crystal	symmetry	system	theory	remark	result
interstitial H in non-crystalline Ga-Zn oxide of metal ratio Ga:Zn = 1:1	-	realization no. 7 of the 162-atom cell, electron chemical potential at the CBM, atomic reference ½H2	HSE06 (relaxed in HSE06)	a learned potential made the glass; not checked against measurements; includes a lasting rearrangement of the glass	most-stable-site formation energy (charge -1, OH plus two adjacent trapped electrons) 0.34 eV
a Si dangling bond (backed by three O) near the interface of SiO2 on Si(001)	-	3.1 Å into the amorphous SiO2 from interface 1, total charge 0, reaction: Si• + HF → Si-F + H	HISS	one path at one site in one model; the products have a lower arrangement; not checked against measurements	EFS − E(DB⁰) − E(HF, gas) -1.20 eV
elementary step SiH2Br2* → SiHBr2* + H* on Si-terminated MoSi2(10-11) (hexagonal phase)	-	-	rev-vdW-DF2	not checked against measurements; the surface itself rearranges; a bond is so stretched that an adsorbate may be little more than its pieces	ΔE_rxn (species adsorbed separately) -1.10 eV
bare (001) surface of C54-TiSi2	-	F atom (bonded to C; F-C 1.34 Å; one of 2 alike) of intact adsorbed hexafluoroacetylacetone (enol), θ = 0.64 nm⁻²	PBEsol ΔSCF on r2SCAN+rVV10 geometries	not checked against measurements; the thin slab distorts; the surface is metastable, as it has a lower form	core-level F 1s binding-energy shift (relative to F bonded to C in gaseous Hhfac, a mean over 3 such atoms, after adding the adsorbate-free surface's work function) -1.99 eV
dangling bond on a Ge atom bound to three Si atoms in the vicinity of the unstrained Si0.75Ge0.25(001)–SiO2 interface	-	0.5 Å into the Si0.75Ge0.25 from interface 2, total charge 0, reaction: Ge• + H2O → Ge-OH + H	r²SCAN	one path at one site in one model; the released atom ends up bonded, not free; an end point may not be fully relaxed; the products have a lower arrangement; not checked against measurements	barrier height for the reverse reaction 0.53 eV; total-energy change from initial to final state 1.25 eV
orthorhombic Cu3Al	Pmmn, #59	free-standing (100) nanofilm (thickness 0.42 nm), 2 atomic planes, setting with b longer than a, at 300 K, conduction along [010]	r²SCAN	not checked against measurements	G_ball/W (ΔEF = -0.2 eV) 5.31 G₀/nm; G_ball/W (ΔEF = -0.1 eV) 5.88 G₀/nm; G_ball/W (ΔEF = +0.1 eV) 6.62 G₀/nm; G_ball/W (ΔEF = +0.2 eV) 6.63 G₀/nm
rhodium (100) surface with adsorbed CO	-	simulation cell of 1.16 nm² in the surface plane	r2SCAN+rVV10//rev-vdW-DF2	-	E_ads per adsorbate at 0.9 nm⁻² (average, negative = bound) -2.33 eV; E_ads per adsorbate at 3.4 nm⁻² (average, negative = bound) -2.34 eV; E_ads per adsorbate at 5.2 nm⁻² (average, negative = bound) -2.33 eV; E_ads per adsorbate at 6.9 nm⁻² (average, negative = bound) -2.32 eV; E_ads per adsorbate at 8.6 nm⁻² (average, negative = bound) -2.27 eV; E_ads per adsorbate at 10.3 nm⁻² (average, negative = bound) -2.24 eV
clean (111) surface of iridium	-	Cl atom (bonded to Si, and to Ir of the surface) of intact adsorbed SiCl2, θ = 0.98 nm⁻²	RPBE ΔSCF on r2SCAN+rVV10 geometries	not checked against measurements; at best metastable, as a reacted form is lower	Cl 2p3/2 BE shift (after adding the work function of the surface without adsorbates, reference: Cl attached to Si in SiCl2 vapor) -1.92 eV
amorphous InGaZnO4 (cooled at 3 K/ps)	-	O atom (neighbours Zn at 2.02 Å (which has 4 O), In at 2.07 Å (6 O), Zn at 2.10 Å (5 O), In at 2.12 Å (5 O)), defect-free, quenched sample 6, 1 eV broadening, energy scale calibrated to ZnO's measured peak	r2SCAN with half a core hole	not checked against measurements; a learned potential made the glass	O K-edge XAS peak cross-section (1st of 4 peaks) 0.88 Mb; oxygen K-edge photoabsorption cross section at peak 2 of 4 0.67 Mb; O K-edge absorption cross section at the 3rd of 4 peaks 0.93 Mb; O K-edge absorption cross section at the 4th of 4 peaks 0.67 Mb
amorphous oxide of In and Zn in the atomic ratio 2:1	-	O atom (neighbours Zn at 2.07 Å (which has 4 O), In at 2.12 Å (4 O), In at 2.17 Å (6 O), In at 2.24 Å (6 O)), defect-free, melt-quenched sample 1, broadened by 1 eV, energy scale aligned to the experimental peak of ZnO	r2SCAN with half a core hole	such values missed their lab check; a learned potential made the glass	oxygen K-edge XAS onset (0.25 Mb cross-section threshold) 531.56 eV; intensity-weighted mean energy of the O K-edge absorption (528–548 eV) 538.43 eV; O K-edge XAS peak position (1st of 3 peaks) 535.6 eV; energy of the 2nd of 3 maxima in the oxygen K-edge X-ray absorption spectrum 537.8 eV; O K-edge XANES peak position (peak 3 of 3) 543.9 eV
oxidation of the Ge–Si bond in Ge(SiH3)2(OH)-SiH3 (a cluster model of SiGe) by aqueous H2O2 in the presence of F⁻	-	stepwise oxidation by 1 molar preassociated etchant with 3 added explicit waters	PBE0-D3(BJ)/SMD//B3LYP-D4	this method missed its lab check; no saddle was found, so a constrained structure stands in for it	Gibbs energy at 25 °C of the second transition state, where the germanium–silicon bond breaks, referenced to infinitely separated reactants 43.9 kJ mol⁻¹; TS3 free energy relative to the reactants at infinite separation (Si-O bond-forming step with H transfer, T = 25 °C) 42.0 kJ mol⁻¹
polar Pca2₁ phase of ZrO2 with 6.25 cat.% Ce	-	(111)-oriented film at +1% epitaxial strain, biaxial, one Zr30Ce2O64 special quasirandom structure, uniform switching in which polar layers become spacers and vice versa	HSE06 on r2SCAN+rVV10 geometries	-	calculated band gap (at the transition state) 4.11 eV